Q: What does DD-r²SCAN give for interstitial W in monoclinic HfO2 in P21/c (net spin 1 μB at charge +1 and 0 μB at charge 0) (remark: the spin is unsure; such barriers missed their lab check, and real ones can be far lower)?
A: The electron capture barrier Eb (classical, CCD, initial charge state q = +1) is 0.18 eV and the Marcus barrier for conduction-band electron capture by the +1 charge state is 0.12 eV.

Q: What does HISS give for the Be_Ga–V_Ga center in zinc-blende GaAs (M_tot = 2 μ_B at q = -2, M_tot = 1 μ_B at q = -3) (remark: the pair isn't bound at some charges; from an extrapolated curve; such barriers missed their lab check, and real ones can be far lower)?
A: The electron capture barrier Eb (classical, CCD, initial charge state q = -2) is 0.15 eV.